| formula | symmetry | case | theory | remark | result |
|---|---|---|---|---|---|
| trigonal Ac2SeTeCl2 | P-3m1 | - | SevenNet-l3i5 (machine-learned potential) | - | V/N 31 Å³ per atom |
| monoclinic HfCrNaTe4 | Cm | FM state | HISS | - | largest on-site spin moment 3.518 μB |
| Zr5Ru4Co | P4/mmm | at 3 GPa | PBEsol | doubtful | average DOS within approximately ±0.2 eV of the Fermi level 0.462 states/eV per atom |
| tetragonal BiZnSrF | P4/nmm | (001)-plane biaxial strain: +1% | N12 | - | V/N 23 Å³ per atom |